{"compound": "an O dangling bond (backed by one Si) near the interface of SiO2 on Si(110)", "system": "5.7 Å into the amorphous SiO2 from interface 1, total charge 0, reaction: O-H → bare O + H on a nearby anion", "method": "DFT-r2SCAN", "remark": "one path at one site in one model; not checked against measurements", "forward energy barrier [eV]": 2.54, "activation energy of the reverse reaction [eV]": 0.12, "reaction energy (negative = exothermic) [eV]": 2.41}